SevenNet-l3i5 (machine-learned potential) gives Pd₂Ni [I4/mmm] (remark: doubtful: it relaxed to a cell whose proportions differ from the given one's by over 8%; without LO-TO splitting) an ω_max(Γ) of 245 cm⁻¹. PET-MAD-S 1.6 (machine-learned potential) predicts that Zr₂Pt₂GeSn [R3m] (remark: without LO-TO splitting) has an ω_max(Γ) of 215 cm⁻¹. MACE-MPA-0+D3(BJ) (machine-learned potential) predicts that YBiO₂I₂ [P4mm] has an elastic modulus C44 of 14.06 GPa and a Poisson's ratio (Voigt–Reuss–Hill average) of 0.231. DFT (r2SCAN) predicts that chalcopyrite AgAlSe₂ has a Hill shear modulus of 17.72 GPa, a Young's modulus (Voigt–Reuss–Hill average) of 48.37 GPa, an elastic modulus C11 of 78.85 GPa, an elastic modulus C12 of 51.28 GPa, an elastic modulus C13 of 51.90 GPa and an elastic modulus C33 of 69.89 GPa. HSE12s gives NiF₃ [R3̄c] (on the lattice of PdF3) (remark: doubtful: it relaxed to a cell whose proportions differ from the given one's by over 8%) a theoretical E_gap of 0.00 eV. DFT (r2SCAN) predicts that Ag2CdGeSe2Te2 [C2] has a lattice constant a of 13.77 Å, a length of lattice vector b of 6.133 Å, a cell parameter along the c axis of 6.107 Å, a density of 5.794 g/cm^3, a mean nearest-neighbour (NN) spacing of 2.549 Å and a cell angle beta (conventional cell) of 115.2 deg. DFT (LDA) predicts that PtAlSn [F4̄3m] has a mixing enthalpy with respect to Fm3̄m PtSn₂ and Fm3̄m PtAl₂ of 9.844 meV per atom. HSE12s predicts that SrPdAs [P6₃/mmc] has a D(E) averaged from about 0.2 eV below to about 0.2 eV above EF of 0.424 states/eV per atom. DFT-PBEsol gives W₂RhCu [I4/mmm] a heat of formation of 0.15 eV atom⁻¹. DFT-PBEsol gives Co₂NiAl₂ [R3m] an incompressibility of 183 GPa. hybrid DFT (HSE06) gives MnCuZn₆ [P4/mmm] (+2% biaxial strain in the (001) plane) a lowest q = 0 optical phonon frequency ν_opt (minus sign if imaginary) of 52.46 cm⁻¹. DFT (r2SCAN) predicts that Fr₃CsPt₂H₄ [Amm2] has a direction-averaged optical dielectric constant of 4.717 and a direction-averaged n(0) of 2.172. HISS gives RaAuSF [P4/nmm] (on the lattice of RaAgSF) a theoretical smallest direct gap of 1.589 eV. r2SCAN+SOC predicts that SrHfN₂ [P4/nmm] has a heat of formation of -1.62 eV atom⁻¹. Hartree-Fock predicts that K₂AuBi [Cmcm] has a cell volume per atom of 40.9 Å³ per atom. DFT (LDA) predicts that ScAlN₂ [P4mm] has a theoretical E_gap of 0.18 eV.